DFT results

Calculations on the reaction N-H* + Sn(NMe2)4 → N-Sn(NMe2)3* + HNMe2 (first ligand exchange) on Si(100)-(2×1):NH₂,H (1 NH₂ + 1 H per dimer, all NH₂ on one side of the row) (1.18 nm² supercell) with HSE06-D3(BJ)//r²SCAN+rVV10 with a ωB97M-V cluster correction (remark: not checked against measurements) yield an adsorption energy before reaction (negative if bound) of -0.92 eV, a reaction energy (from the separated reactants to the separated products) of -0.67 eV, a reaction energy (from the separated reactants to the adsorbed products, before desorption) of -0.85 eV and a desorption energy of the gaseous product of 0.18 eV.